DFT results

formula	case	functional	remark	result
amorphous In-Ga-Zn oxide (In:Ga:Zn = 2:1:3)	O atom (bonded to 3 In and 1 Zn; 3.56 Å from the defect) at an O vacancy holding one H (charge +1; as H on metal; the missing O was bonded to 2 In and 2 Zn; nearest metals Zn at 2.0 Å, In at 2.3 Å, In at 2.3 Å, Zn at 3.0 Å and Zn at 3.1 Å)	LAK on r²SCAN geometries	such values missed their lab check; a learned potential made the glass	quadrupole coupling C_Q of ¹⁷O 3.32 MHz
amorphous oxide with a metal composition of In:Ga:Zn = 3:2:1	O atom (bonded to 2 In and 2 Ga; to 2 In and 1 Ga without the defect; 3.13 Å from the defect) at an O vacancy holding one H (charge -1; as H on metal; the missing O was bonded to 2 In, 1 Ga and 1 Zn; nearest metals Zn at 1.8 Å, Ga at 2.0 Å, In at 2.2 Å, In at 2.6 Å and In at 3.3 Å)	r2SCAN	such values missed their lab check; a learned potential made the glass; it may ionize in a larger cell; metals trap two of the electrons, and in HSE06 such forms are almost never as stable as charge +1; includes a lasting rearrangement of the glass	quadrupole coupling C_Q of ¹⁷O 1.55 MHz; field-gradient asymmetry η 0.84
amorphous Ga-Zn-O with Ga:Zn = 2:1	O atom (bonded to 2 Ga and 1 Zn; 2.80 Å from the defect) at interstitial H (charge -1; as a hydroxyl; nearest metals Ga at 2.4 Å, Zn at 2.5 Å, Ga at 2.7 Å, Zn at 2.8 Å and Ga at 2.9 Å)	HSE06 on r²SCAN geometries	such values missed their lab check; a learned potential made the glass; metals trap two of the electrons; includes a lasting rearrangement of the glass	quadrupole coupling C_Q of ¹⁷O 4.85 MHz
amorphous In-Zn-O with In:Zn = 1:1	O atom (bonded to 3 In; to 3 In and 1 Zn without the defect; 2.33 Å from the defect) at an O vacancy (charge +2; the missing O was bonded to 4 In; nearest metals In at 1.7 Å, In at 2.5 Å, In at 2.7 Å, In at 2.7 Å and Zn at 3.5 Å)	HSE06 on r²SCAN geometries	such values missed their lab check; a learned potential made the glass; the structure isn't a minimum in HSE06	quadrupole coupling C_Q of ¹⁷O 6.14 MHz
amorphous oxide with a metal composition of In:Ga:Zn = 1:1:2	O atom (bonded to 4 Zn; 3.08 Å from the defect) at an O vacancy (charge 0; the missing O was bonded to 2 Ga and 1 Zn; nearest metals Ga at 1.5 Å, Ga at 1.7 Å, Zn at 2.0 Å, Zn at 3.5 Å and Ga at 3.6 Å)	LAK on r²SCAN geometries	such values missed their lab check; a learned potential made the glass	quadrupole coupling C_Q of ¹⁷O 1.92 MHz
amorphous oxide with a metal composition of In:Ga:Zn = 5:1:6	O atom (bonded to 1 In and 3 Zn; 2.85 Å from the defect) at interstitial H (charge -1; as H on metal; nearest metals Zn at 1.6 Å, Zn at 1.7 Å, In at 3.1 Å, In at 3.4 Å and Zn at 3.4 Å)	HSE06 on r²SCAN geometries	such values missed their lab check; a learned potential made the glass; usually not the lowest form at this charge; includes a lasting rearrangement of the glass	quadrupole coupling C_Q of ¹⁷O -2.60 MHz
amorphous In-Zn-O with In:Zn = 1:2	O atom (bonded to 4 Zn; 3.85 Å from the defect) at two interstitial H from a split H2 (charge 0; as one H on metal and a hydroxyl; the metals nearest to either H are Zn at 1.6 Å, Zn at 2.4 Å, Zn at 2.4 Å, Zn at 2.5 Å and In at 2.6 Å)	r2SCAN	such values missed their lab check; a learned potential made the glass	quadrupole coupling C_Q of ¹⁷O -2.57 MHz; field-gradient asymmetry η 0.86
amorphous In2O3	O atom (bonded to 4 In; 3.63 Å from the defect) at an O vacancy (charge +2; the missing O was bonded to 3 In; nearest metals In at 2.0 Å, In at 2.1 Å, In at 2.2 Å, In at 3.4 Å and In at 3.6 Å)	HSE06 on r²SCAN geometries	such values missed their lab check; a learned potential made the glass	quadrupole coupling C_Q of ¹⁷O -1.65 MHz